compound & space group & method & result \\
\hline
Ca$_{2}$Ag$_{4}$Al$_{3}$ & Cmce, No. 64 & r2SCAN meta-GGA & shortest Ag–Al distance 2.67 angstrom; shortest Ca–Ag distance 3.15 angstrom \\
TiPtAu & P4/nmm, No. 129 & r2SCAN meta-GGA & ε$_{1}$ at 633 nm 17; imaginary part of the dielectric function at 633 nm 23 \\
ZrMnPt$_{2}$ & I-4m2, No. 119 & r2SCAN meta-GGA & C11 264 GPa; C12 179 GPa; C13 136 GPa; C33 235 GPa; C44 83.3 GPa; C66 100 GPa \\
C$_{13}$H$_{10}$BF$_{2}$N$_{3}$ & Cc, No. 9 & r²SCAN+rVV10 & heat of formation -0.3 eV atom⁻¹ \\
Rb$_{2}$Mn$_{2}$(SO$_{4}$)$_{3}$ & P2$_{1}$3, No. 198 & r²SCAN+U & C11 94.6 GPa; C12 28.1 GPa; C44 26.7 GPa \\
Sc$_{2}$PtAs & Amm2, No. 38 & r2SCAN meta-GGA & absorption cross section per unit volume of a small sphere in water from 400 to 700 nm 11 μm²/μm³; absorption cross section per unit volume of a small sphere in water from 700 to 1350 nm 6.2 μm²/μm³ \\
CoPt$_{3}$ & P4/mmm, No. 123 & r2SCAN meta-GGA & lightness in the CIE L*a*b* color space 87; CIELAB a* 0.00; colour coordinate b* 3; C* 3 \\
HoTaO$_{4}$ & C2/c, No. 15 & r2SCAN meta-GGA & C46 -6.2 GPa \\
CaLaPt$_{4}$Sn$_{2}$ & P-6m2, No. 187 & r2SCAN meta-GGA & volume 21 A^3/atom \\
GeO$_{2}$ & Ama2, No. 40 & r2SCAN meta-GGA & C44 19.7 GPa; C55 17.5 GPa; C66 19.0 GPa \\
RbGaH3 & Imm2 & r2SCAN meta-GGA & average QTAIM atomic volume of Rb 30.1 Å³; average QTAIM atomic volume of Ga 20.8 Å³; average QTAIM atomic volume of H 14.1 Å³ \\
CoVSe$_{3}$ & Ama2, No. 40 & r²SCAN+rVV10 & shortest Co–Se distance 2.29 angstrom; shortest V–Se distance 2.41 angstrom \\